formula & space group & system & functional & result \\
\hline
TiSi (titanium monosilicide) & Pnma & one extra Cd atom, having taken the site of one Si, which it pushed off & r2SCAN & QTAIM atomic charge q(Cd) -0.69 e; local magnetic moment on Cd 0 Bohr magnetons; relaxation volume 27.1 Å^3; nearest Cd–Si separation 2.39 Å; nearest Cd–Ti separation 2.66 Å \\
W (tungsten) & Im$\bar{3}$m & vacancy-mediated migration of Cd, on W's site, paired with a vacancy of W & r2SCAN & Bader charge on Cd in the most stable configuration -0.11 e; local magnetic moment on Cd in the most stable configuration 0 Bohr magnetons; relaxation volume Ω$_{rel}$ of the lowest-energy state -2.7 Å^3; shortest Cd-W distance in the lowest-energy state 2.74 Å \\
InP (indium(III) phosphide) & - & Cd–P defect pair (CdIn–PIn), charge -1, atom: Cd with 4 P at 2.53 to 2.63 Å, part of the defect & r2SCAN & ground-state q$_{Bader}$(Cd) 0.61 e \\
TiSi$_2$ (titanium disilicide) & Cmcm & vacancy-mediated migration of Cd, on Si's site, paired with a vacancy of Si, axes a < c < b & r2SCAN & Bader charge on Cd in the most stable configuration -0.11 e; local magnetic moment on Cd in the most stable configuration 0 Bohr magnetons; relaxation volume Ω$_{rel}$ of the lowest-energy state 2.9 Å^3; shortest Cd-Si distance in the lowest-energy state 2.58 Å; shortest Cd-Ti distance in the lowest-energy state 2.72 Å \\
PtAl$_2$ (platinum dialuminide) & Fm$\bar{3}$m & vacancy-mediated migration of Cd, on Al's site, paired with a vacancy of Al & r2SCAN & Bader charge on Cd at the saddle point 0.37 e; magnetic moment of Cd at the transition state 0 Bohr magnetons; saddle-point relaxation volume 2.8 Å^3; closest Cd-Pt contact in the saddle-point configuration 2.67 Å; closest Cd-Al contact in the saddle-point configuration 2.97 Å \\
CdTe (cadmium telluride) & - & P–vacancy defect pair (PTe–VTe), charge +1, atom: Cd with 1 P at 2.46 Å and 2 Te at 2.82 Å, 2.5 Å from the defect & r2SCAN & ground-state q$_{Bader}$(Cd) 0.56 e; change in Cd Bader charge relative to the perfect crystal -0.04 e \\
RuTi & Pm$\bar{3}$m & Cd substituting for Ru (CdRu) & r2SCAN & QTAIM atomic charge q(Cd) -0.63 e; local magnetic moment on Cd 0 Bohr magnetons; relaxation volume 6.5 Å^3; nearest Cd–Ti separation 2.72 Å; nearest Cd–Ru separation 3.07 Å \\
Nb$_4$N$_3$ & I4/mmm & vacancy-mediated migration of Cd, on Nb's site, paired with a vacancy of Nb & r2SCAN & Bader charge on Cd at the saddle point 0.56 e; magnetic moment of Cd at the transition state 0 Bohr magnetons; saddle-point relaxation volume 1.9 Å^3; closest Cd-N contact in the saddle-point configuration 2.33 Å; closest Cd-Nb contact in the saddle-point configuration 2.80 Å \\
MoP (molybdenum phosphide) & P$\bar{6}$m2 & vacancy-mediated migration of Cd, on P's site, paired with a vacancy of P & r2SCAN & Bader charge on Cd in the most stable configuration -0.13 e; local magnetic moment on Cd in the most stable configuration 0 Bohr magnetons; relaxation volume Ω$_{rel}$ of the lowest-energy state 2.9 Å^3; shortest Cd-Mo distance in the lowest-energy state 2.62 Å; shortest Cd-P distance in the lowest-energy state 3.11 Å \\